Computed values

formula  symmetry  case  functional  lowest optical phonon frequency at Γ (imaginary shown as negative) [cm^-1]
nickel monoaluminide  R-3m  -  DFT (PBE)  191.8
wurtzite indium mononitride  -  -  DFT (PBEsol)  83.66
ordered Sn<sub>0.5</sub>Si<sub>0.5</sub>O<sub>2</sub>  Cmmm  +1.2% (010) biaxial strain  MACE-MPA-0 (machine-learned potential)  160.5
chalcopyrite lithium indium ditelluride  -  -  DFT (PBEsol)  38.54